First-principles data

compound; system; method; remark; quadrupole coupling C_Q of ⁷¹Ga [MHz]
a-In–Ga–Zn–O with cation ratio In:Ga:Zn = 2:3:1; Ga atom (bonded to 4 O at 1.83 to 1.86 Å) (the lower in coupling of 2 such), defect-free, quenched sample 5; r2SCAN with semicore states; "such values missed their lab check; a learned potential made the glass"; -17.1